MnSbO4 [Cmmm]
functional: r2SCAN+rVV10
V/N: 11 Å^3/atom

CsSbZn [P4/nmm, No. 129]
functional: r²SCAN
V/N: 34 Å^3/atom